Computed values

* Sr2YAlTe5 (space group Cmc21), Sr vacancy, site 4a at 0 0.12 0: r²SCAN+rVV10 with HSE06 band edges (remark: further charges may be stable) zero phonon line (electron capture at charge -1) 1.14 eV, relaxation energy (electron capture at charge -1) 0.36 eV, mean phonon energy (electron capture at charge -1) 16 meV, lower bound on the Huang Rhys factor (electron capture at charge -1) 23.2, classical barrier to nonradiative capture (electron capture at charge -1) 0.42 eV, emission peak if radiative (electron capture at charge -1) 0.78 eV
* MgSeO$_3$ (magnesium selenite) (space group Pnma, No. 62), N$_{\mathrm{O}}$ defect, multiplicity 4, Wyckoff letter c, fractional position 0.07, 0.25, 0.82: r²SCAN with HSE06 band edges zero phonon line (electron capture at charge 0) 3.40 eV, relaxation energy (electron capture at charge 0) 0.83 eV, mean phonon energy (electron capture at charge 0) 70 meV, lower bound on the Huang Rhys factor (electron capture at charge 0) 11.9, classical barrier to nonradiative capture (electron capture at charge 0) 1.99 eV, emission peak if radiative (electron capture at charge 0) 2.57 eV
* Ge8Se7S (space group P-1), Ga on Ge's site, site 2i at 0.35 0.46 0.12: r²SCAN+rVV10 with HSE06 band edges zero phonon line (electron capture at charge 0) 0.99 eV, relaxation energy (electron capture at charge 0) 0.25 eV, mean phonon energy (electron capture at charge 0) 21 meV, lower bound on the Huang Rhys factor (electron capture at charge 0) 11.8, classical barrier to nonradiative capture (electron capture at charge 0) 0.55 eV, emission peak if radiative (electron capture at charge 0) 0.74 eV
* BaGa$_2$Ge$_2$O$_8$ (space group P2$_1$/c, No. 14), N$_{\mathrm{O}}$ defect, 4e Wyckoff site, (x, y, z) = (0.01, 0.08, 0.3): r²SCAN with HSE06 band edges zero phonon line (hole capture at charge -1) 3.21 eV, relaxation energy (hole capture at charge -1) 1.10 eV, mean phonon energy (hole capture at charge -1) 60 meV, lower bound on the Huang Rhys factor (hole capture at charge -1) 18.4, classical barrier to nonradiative capture (hole capture at charge -1) 1.01 eV, emission peak if radiative (hole capture at charge -1) 2.11 eV
* orthorhombic lanthanum yttriate (space group Pnma, No. 62), Zr$_{\mathrm{La}}$ defect: r²SCAN with HSE06 band edges zero phonon line (hole capture at charge 0) 4.95 eV, relaxation energy (hole capture at charge 0) 1.22 eV, mean phonon energy (hole capture at charge 0) 54 meV, lower bound on the Huang Rhys factor (hole capture at charge 0) 22.4, classical barrier to nonradiative capture (hole capture at charge 0) 2.87 eV, emission peak if radiative (hole capture at charge 0) 3.74 eV
* ferroelectric lithium metaniobate, Ce$_{\mathrm{Li}}$ defect: hybrid DFT (HSE06) (remark: further charges may be stable) zero phonon line (hole capture at charge +2) 2.88 eV, relaxation energy (hole capture at charge +2) 0.97 eV, mean phonon energy (hole capture at charge +2) 69 meV, lower bound on the Huang Rhys factor (hole capture at charge +2) 14.1, classical barrier to nonradiative capture (hole capture at charge +2) 0.94 eV, emission peak if radiative (hole capture at charge +2) 1.91 eV
* B-Ta2O5 (space group C2/c), interstitial Ti: r²SCAN with HSE06 band edges zero phonon line (hole capture at charge +3) 3.43 eV, relaxation energy (hole capture at charge +3) 0.95 eV, mean phonon energy (hole capture at charge +3) 71 meV, lower bound on the Huang Rhys factor (hole capture at charge +3) 13.3, classical barrier to nonradiative capture (hole capture at charge +3) 1.63 eV, emission peak if radiative (hole capture at charge +3) 2.48 eV
* 2H-tungsten(IV) selenide, W$_{\mathrm{Se}}$ defect: r²SCAN+rVV10 with HSE06 band edges (remark: further charges may be stable) zero phonon line (electron capture at charge +1) 0.80 eV, relaxation energy (electron capture at charge +1) 0.06 eV, emission peak if radiative (electron capture at charge +1) 0.74 eV, emission width at 300 K (electron capture at charge +1) 0.13 eV